formula, case, functional, remark, result
amorphous InGaZnO₄ cooled from the melt at 3 K/ps, "Zn atom (bonded to 5 O; 3.99 Å from the defect) at an O vacancy (charge 0; the missing O was bonded to 1 In, 1 Ga and 1 Zn; nearest metals Ga at 1.5 Å, Zn at 1.8 Å, In at 1.8 Å, In at 3.4 Å and Zn at 3.4 Å)", DFT (r2SCAN), such values missed their lab check; a learned potential made the glass, ⁶⁷Zn NMR quadrupolar coupling parameter C_Q 18.5 MHz; quadrupole asymmetry parameter η 0.84
"dehydrated amorphous SiO₂ with strained, exposed Si sites and 1.4 free OH/nm²", "C atom (bonded to 3 H and Si; C-Si 1.84 Å) of intact adsorbed SiMe3(OEt), coverage 0.69 per nm²", r²SCAN ΔSCF on r²SCAN+rVV10 geometries, "its lab check passed, but had no case like this; one small patch, and a learned potential made the glass; the surface is metastable, as it has a lower form", "C 1s core-level binding energy (CLBE, from the surface's pre-adsorption vacuum level, aligned to one measured peak) 289.90 eV"
elementary step BHOC(CH₃)(CHC(CH₃)(O))(ads) → acac(ads) + BH(ads) on the Ru(0001) surface, acac: acetylacetonate, optB88-vdW//rev-vdW-DF2, not checked against measurements, ΔE_rxn (species adsorbed separately) 0.48 eV
Cl-doped Σ13 (510)[001] symmetric tilt grain boundary of bcc Mo, 1.32 solute atoms per nm², DFT (PBEsol), the same calculation in r2SCAN missed its lab check, "E_seg at the most stable site (reference: most stable site in bulk Mo, negative = bound) -2.24 eV"
first transition state in the aqueous cleavage of the Si-Si bond of SiH2(OH)-SiH(SiH3)2 (a cluster model of silicon) by OH⁻, "3 further explicit waters, etchant at 1 mol/L, direct path with no adduct; at this point: Si-O forms, Si-Si breaks and H transfer", B3LYP-D4/C-PCM, -, Si–Si_LG distance (LG: leaving group) 2.422 Å; magnitude of the imaginary wavenumber 311 cm⁻¹; forming Si–O bond distance 2.209 Å; bond angle between the attacking and departing groups 172 deg
Si(100)-(2×1):F with F–Si–Si–F dimers, "O atom (bonded to Mo, and to Si of the surface) of intact adsorbed MoO2Cl2, coverage 0.85 per nm²", r²SCAN ΔSCF on r²SCAN+rVV10 geometries, not checked against measurements; a bond of the surface opens, initial-state O 1s chemical shift referenced to Mo-bonded O in the free MoO₂Cl₂ molecule 0.29 eV
ferroelectric orthorhombic hafnium dioxide, "N_O–Si_Hf complex, in its lowest form at each charge", hybrid DFT (HSE06), not checked against measurements, "P_min (q = -1, EF at VBM), lowest principal value of the elastic dipole tensor Pij (P > 0 for expansion) -2.8 eV; intermediate principal value of the elastic dipole tensor (positive = expansive) for charge state -1, Fermi level at the VBM 5.4 eV; maximum principal elastic dipole, charge -1, EF − E_VBM = 0 (positive for expansion) 12.8 eV"